With HSE06, we obtain for monoclinic nickel monogermanide (C2/m) (biaxially strained by +1.5% in the (001) plane) a density of states within about 0.2 eV of the Fermi level of 0.246 states/eV per atom, an energy relative to the unstrained cell of 5.047 meV/atom and a mean in-plane stress, positive in tension of 4.086 GPa.

With HSE06, we obtain for monoclinic ordered GeTe0.5S1.5 (C2) (-1% strain applied along the [010] axis) a calculated smallest direct gap of 2.742 eV and a median energy of the optical transitions of 6.159 eV.

Calculations on trigonal In2Au3PdCa2 (P3m1) (at 2 GPa) with r2SCAN yield a lattice constant a of 4.662 Å, a lattice constant c of 9.043 Å, a density of 9.826 g/cm³, a mean distance to the nearest neighbour of 2.851 Å, a shortest distance from Ca to its first shell of neighbours of 2.975 Å and a longest distance from Ca to its first shell of neighbours of 3.506 Å.

Calculations on rhombohedral Al2Ga5As4P3 (R3m) with PET-OMAD-S (machine-learned potential) yield a bulk modulus of 71 GPa.